Computed values

In experiments on bulk CdS (hexagonal (greenockite)), the band gap is 2.42 eV (direct). When a (001)-oriented surface of B1 CdS (8.1 Å thick film) is calculated with vdW-DF2, the calculated electronic band gap is 0.0 eV. When C_{N} (next to 1 Al and 3 Ga) in GaAl2N3 (No. 186) (x_C = 5.56%) is calculated with PBE (remark: doubtful), the total spin magnetic moment of the cell is 0.120 μB and the largest local spin magnetic moment μ_spin is 0.030 μB. When a 2D sheet of 2H-LaBr2 (4-layer stack) is calculated with r2SCAN+D3(BJ), the vacuum work function is 4.1 eV. When MgCdSSe (No. 156) is calculated with PBEsol, the average volume per atom is 25 Å³ per atom. We ran vdW-DF-cx on Sn_{Si} in orthorhombic PtSi (x_Sn = 12.5%) and found that its D(E) averaged from about 0.4 eV below to about 0.4 eV above EF is 0.254 states/eV per atom. We ran PBE on Zn2CdSn3O6 (Cm) and found that its conduction-band effective mass is 0.19 m0. Measurements on Ta2O5 (phase not stated) find an electron affinity of 3.3 eV. When the (010) surface of Ta2O5 (Cmmm) (6.5 Å film) is calculated with r2SCAN+rVV10, the electron affinity (EA) is 3.4 eV. When a (100)-oriented surface of Mg6SiSnGe (No. 44) (4.6 Å thick film) is calculated with PBEsol, the electron affinity (EA) is 3.4 eV. When Al_{Si} (site 6 of 6) in TiSi6C7 (No. 160) (x_Al = 16.7%) is calculated with PBEsol (remark: doubtful), the total spin magnetic moment of the cell is 0.291 μB and the largest local spin magnetic moment μ_spin is 0.123 μB. When a (100)-oriented surface of AlTaO4 (No. 12) (11.6 Å thick film) is calculated with revTPSS, the VBM depth below vacuum is 7.7 eV. We ran PBE on a (11-20)-oriented surface of SnGe2 (No. 156) (d_slab = 6.3 Å, hydrogen termination) and found that its electron affinity (EA) is 3.6 eV. We ran PBEsol on Ga_{Si} (next to 4 Si) in Si3Ge (No. 115) (1 in every 24 substituted) and found that its calculated highest occupied to lowest unoccupied eigenvalue gap is 0.000 eV. When Ge2BiSbSe5 (No. 8) is calculated with AM05 (remark: doubtful: it includes the strain energy of another functional's geometry), the formation energy per atom is -0.3 eV per atom. When Sb_{Mo} (site 2 of 4) in Mo4STe7 (No. 156) (1 in every 12 substituted) is calculated with rev-vdW-DF2 (remark: doubtful), the energy of substitution is 2.7 eV. When a sheet of CrPtSe4 is calculated with r²SCAN (remark: doubtful), the D(E) averaged from about 0.4 eV below to about 0.4 eV above EF is 0.466 states/eV per atom and the spin polarization near the Fermi level is 36.79 %. When a sheet of TiSnTaS6 (R3) (1 layer) is calculated with LDA (remark: doubtful), the vacuum work function is 5.9 eV. We ran PBEsol on a (010)-oriented surface of SnSi3CGe3 (No. 8) (7.7 Å thick film) and found that its surface energy σ is 1.2 J/m^2. We ran PBEsol on P_{O} (site 1 of 6) in GaAl3O6 (No. 8) (1 in every 18 substituted) and found that its total spin magnetic moment of the cell is 1 μB and its largest local spin magnetic moment μ_spin is 0.273 μB. When a 2D sheet of Bi5SbTe9 (No. 8) (2-layer stack) is calculated with rVV10, the cleaving energy is 0.4 J/m^2. When V_{Si}⁰ in PtPdSi (No. 216) (24-atom simulation cell) is calculated with r²SCAN (remark: doubtful), the D(E) averaged from about 0.4 eV below to about 0.4 eV above EF is 0.279 states/eV per atom. We ran PBEsol on Sc2CN (No. 123) and found that its average volume per atom is 12 Å³ per atom. We ran PBE on a (010)-oriented surface of Zn4S2SeTe (No. 8) (6.1 Å thick film) and found that its VBM depth below vacuum is 5.7 eV. When PtNiGe2 (No. 26) is calculated with LDA, the average volume per atom is 14 Å³ per atom. We ran rev-vdW-DF2 on a sheet of WMo3O12 (Amm2) (2 layers) and found that its avg. NN distance rNN is 1.805 Å, its geometric thickness (center to center of the outermost atoms) is 13.63 Å and its mean interlayer spacing ⟨d⟩ is 7.253 Å.